Compound; System; Method; Bader charge of the Te atom (as an adatom) [e]; Bader charge of the Te atom (in the top layer) [e]
clean InP(110) surface; reaction Te (adatom) + P (top layer) → Te (top layer) + P (adatom) (incorporation of an adatom), slab model with a 1.47 nm² lateral cell; r2SCAN+rVV10; -0.26; -0.60